{"formula": "La2BiO3Br3", "sg": "Pmmn", "xc": "r2SCAN", "volume [Å³/atom]": 22.2}